We ran r2SCAN meta-GGA on Ni2TlP2 [I4/mmm] and found that its mass density is 6.98 g/cm^3, its energy above the convex hull of competing phases is 109 meV/atom, its E<sub>coh</sub> per atom is 3.91 eV atom⁻¹ and its N(E<sub>F</sub>) is 0.44 per eV per atom.
We ran r2SCAN meta-GGA on Sn<sub>3</sub>Np [No. 221] and found that its mass density is 9.60 g/cm^3, its E<sub>coh</sub> per atom is 3.88 eV atom⁻¹ and its N(E<sub>F</sub>) is 0.598 per eV per atom.
When ZnSb2O6 [P42/mnm] is calculated with r²SCAN+rVV10, the mass density is 6.65 g/cm^3, the energy above the convex hull of competing phases is -124 meV/atom and the E<sub>coh</sub> per atom is 4.38 eV atom⁻¹. In the lab, ZnSb2O6 (P42/mnm) shows a density of 6.64 g/cm³ (ordonezite).
We ran r²SCAN+rVV10 on LiNbO3-type PbZnO3 [R3c] and found that its mass density is 8.81 g/cm^3, its energy above the convex hull of competing phases is 1 meV/atom and its E<sub>coh</sub> per atom is 3.95 eV atom⁻¹.
When Ba<sub>3</sub>BO<sub>3</sub>As [No. 194] is calculated with r²SCAN+rVV10, the mass density is 4.99 g/cm^3, the energy above the convex hull of competing phases is -43 meV/atom and the E<sub>coh</sub> per atom is 5.65 eV atom⁻¹.
When Sn<sub>3</sub>Cd<sub>2</sub>Hf<sub>5</sub>B<sub>6</sub> [No. 160] is calculated with r2SCAN meta-GGA, the mass density is 10.30 g/cm^3, the energy above the convex hull of competing phases is 32 meV/atom, the E<sub>coh</sub> per atom is 5.73 eV atom⁻¹ and the N(E<sub>F</sub>) is 0.19 per eV per atom.
When Sm<sub>8</sub>Sr<sub>2</sub>S<sub>9</sub>F<sub>10</sub> [No. 119] is calculated with r2SCAN meta-GGA, the mass density is 5.85 g/cm^3 and the energy above the convex hull of competing phases is 62 meV/atom.
We ran r²SCAN+rVV10 on HfK<sub>2</sub>Cl<sub>6</sub> [No. 225] and found that its mass density is 3.22 g/cm^3, its energy above the convex hull of competing phases is 9 meV/atom and its E<sub>coh</sub> per atom is 4.14 eV atom⁻¹.
When ZrYLiTe<sub>4</sub> [No. 156] is calculated with r²SCAN+D4, the mass density is 5.59 g/cm^3 and the N(E<sub>F</sub>) is 0.30 per eV per atom.
When BePt<sub>2</sub>Ba<sub>2</sub>I<sub>2</sub> [No. 139] is calculated with r2SCAN meta-GGA, the mass density is 7.14 g/cm^3, the energy above the convex hull of competing phases is 122 meV/atom, the E<sub>coh</sub> per atom is 4.36 eV atom⁻¹ and the N(E<sub>F</sub>) is 0.10 per eV per atom.
We ran DFT (PBE) on Y5Pb3 [P63/mcm] and found that its mass density is 7.46 g/cm^3, its energy above the convex hull of competing phases is -80 meV/atom, its E<sub>coh</sub> per atom is 4.32 eV atom⁻¹ and its N(E<sub>F</sub>) is 0.60 per eV per atom.
When SnPt<sub>2</sub>Sb [No. 187] is calculated with DFT (PBEsol), the mass density is 12.92 g/cm^3 and the N(E<sub>F</sub>) is 0.36 per eV per atom.
We ran r2SCAN meta-GGA on AlLaSi [No. 129] and found that its mass density is 4.83 g/cm^3, its E<sub>coh</sub> per atom is 4.56 eV atom⁻¹ and its N(E<sub>F</sub>) is 0.576 per eV per atom.
We ran r2SCAN meta-GGA on Zr<sub>2</sub>CsAsTe<sub>2</sub> [No. 164] and found that its mass density is 6.10 g/cm^3, its energy above the convex hull of competing phases is 26 meV/atom, its E<sub>coh</sub> per atom is 4.48 eV atom⁻¹ and its N(E<sub>F</sub>) is 0.31 per eV per atom.
We ran r²SCAN+rVV10 on cubic ZrSrO<sub>3</sub> and found that its mass density is 5.32 g/cm^3, its energy above the convex hull of competing phases is 54 meV/atom and its E<sub>coh</sub> per atom is 6.89 eV atom⁻¹. In the lab, it shows a density of 5.48 g/cm³ (cubic, theoretical (X-ray) density).
When Ir<sub>3</sub>P<sub>2</sub> [No. 115] is calculated with r2SCAN meta-GGA, the mass density is 14.73 g/cm^3, the E<sub>coh</sub> per atom is 6.00 eV atom⁻¹ and the N(E<sub>F</sub>) is 0.667 per eV per atom.
When C11b WSi<sub>2</sub> is calculated with DFT-LDA, the mass density is 10.11 g/cm^3 and the N(E<sub>F</sub>) is 0.07 per eV per atom. When it is measured, the density is 9870 kg/m³ (C11b).
When Mn<sub>2</sub>PbO<sub>6</sub> [No. 162] is calculated with r²SCAN+U, the mass density is 7.11 g/cm^3 and the energy above the convex hull of competing phases is -31 meV/atom.
We ran r²SCAN+rVV10 on Ag<sub>6</sub>Ba<sub>2</sub>S<sub>5</sub> [No. 2] and found that its mass density is 6.08 g/cm^3, its energy above the convex hull of competing phases is 25 meV/atom and its E<sub>coh</sub> per atom is 3.81 eV atom⁻¹.
We ran r²SCAN+U on InCoO<sub>3</sub> [No. 11] and found that its mass density is 6.63 g/cm^3 and its energy above the convex hull of competing phases is 70 meV/atom.
We ran r2SCAN meta-GGA on LiNaS [No. 129] and found that its mass density is 1.97 g/cm^3, its energy above the convex hull of competing phases is -10 meV/atom and its E<sub>coh</sub> per atom is 3.27 eV atom⁻¹.
When In<sub>2</sub>CaS<sub>4</sub> [No. 164] is calculated with r²SCAN+rVV10, the mass density is 3.70 g/cm^3, the energy above the convex hull of competing phases is 50 meV/atom and the E<sub>coh</sub> per atom is 4.04 eV atom⁻¹. In experiments on In2CaS4 (spinel, Fd-3m), the density is 4.198 g/cm³ (X-ray density).
When NiLaSi [No. 64] is calculated with r²SCAN+rVV10, the mass density is 6.07 g/cm^3, the energy above the convex hull of competing phases is -37 meV/atom, the E<sub>coh</sub> per atom is 5.41 eV atom⁻¹ and the N(E<sub>F</sub>) is 0.37 per eV per atom.
When CdAs<sub>2</sub>O<sub>6</sub> [No. 162] is calculated with r²SCAN+rVV10, the mass density is 6.03 g/cm^3, the energy above the convex hull of competing phases is -79 meV/atom and the E<sub>coh</sub> per atom is 4.20 eV atom⁻¹.
When Mo<sub>3</sub>Ge<sub>4</sub>Si<sub>2</sub> [No. 59] is calculated with r2SCAN meta-GGA, the mass density is 7.67 g/cm^3, the E<sub>coh</sub> per atom is 4.87 eV atom⁻¹ and the N(E<sub>F</sub>) is 0.121 per eV per atom.
We ran rev-vdW-DF2 on PbSbO<sub>2</sub>I [No. 107] and found that its mass density is 7.53 g/cm^3 and its energy above the convex hull of competing phases is 58 meV/atom.
When RhLaH [No. 63] is calculated with r²SCAN+rVV10, the mass density is 7.68 g/cm^3, the energy above the convex hull of competing phases is 184 meV/atom, the E<sub>coh</sub> per atom is 4.68 eV atom⁻¹ and the N(E<sub>F</sub>) is 0.41 per eV per atom.
When TaAlO<sub>4</sub> [No. 109] is calculated with r2SCAN meta-GGA, the mass density is 7.30 g/cm^3, the energy above the convex hull of competing phases is 42 meV/atom and the E<sub>coh</sub> per atom is 6.99 eV atom⁻¹. Experimentally, TaAlO4 (alumotantite, Pbcn) has a density of 7.47 g/cm³.
When tetragonal Cs₃ZnH₅ [I4/mcm, No. 140] is calculated with r2SCAN meta-GGA, the mass density is 3.75 g/cm^3, the energy above the convex hull of competing phases is 0 meV/atom and the E<sub>coh</sub> per atom is 2.01 eV atom⁻¹.
We ran r2SCAN meta-GGA on LaRhGe2 [Cmcm] and found that its mass density is 7.77 g/cm^3, its energy above the convex hull of competing phases is -13 meV/atom, its E<sub>coh</sub> per atom is 5.21 eV atom⁻¹ and its N(E<sub>F</sub>) is 0.44 per eV per atom.
When Ac2BiI2 [P-3m1] is calculated with vdW-DF3-opt2, the mass density is 7.09 g/cm^3, the energy above the convex hull of competing phases is 13 meV/atom and the N(E<sub>F</sub>) is 0.37 per eV per atom.
We ran r²SCAN+rVV10 on BiAgSr [No. 129] and found that its mass density is 7.65 g/cm^3, its energy above the convex hull of competing phases is 34 meV/atom, its E<sub>coh</sub> per atom is 3.23 eV atom⁻¹ and its N(E<sub>F</sub>) is 0.04 per eV per atom.